| Crystal | Symmetry | Case | Method | Remark | Calculated band gap [eV] |
|---|---|---|---|---|---|
| NaS | Cmce | - | HSE06 hybrid DFT | doubtful: it relaxed to a cell whose proportions differ from the given one's by over 8% | 2.89 |
| Pt7Pd | Fm-3m | +2.25% biaxial strain in the (001) plane | DFT-LDA | - | 0.00 |
| Zr4Pd4In2BiSb | I-4 | +1.5% biaxial strain in the (001) plane | HSE06 hybrid DFT | - | 0.56 |
| V4C2SnPb | P-6m2 | - | SCAN | - | 0.00 |
| MgZn3STe3 | Amm2 | +2% uniaxial strain along [100], other dimensions held | evGW0@r²SCAN | - | 1.78 |
| C9H8BrNS | P-1 | at 0.5 GPa | HSE06+D3 | doubtful: the cells may differ in a second way, such as a distortion that only some of them made, so their differences needn't come from the stated change | 2.97 |
| La5P4As | Immm | - | HSE06 hybrid DFT | doubtful: the gap is so narrow that the bands may be crossed or inverted | 0.11 |
| Zr2O | P4_2/mnm | - | HISS | - | 0.00 |
| SiS | Cmc2_1 | +1.5% uniaxial strain along [100] | DFT-LDA | doubtful: the cells may differ in a second way, such as a distortion that only some of them made, so their differences needn't come from the stated change | 0.37 |
| ZrTiNbSb | I4/mmm | - | HISS | - | 0.00 |
| Zr4GaSi | I422 | at 3 GPa | optPBE-vdW | - | 0.00 |
| K2NiH4 | I4/mmm | +2.25% shear strain between [001] and [100] | HSE06 hybrid DFT | - | 3.15 |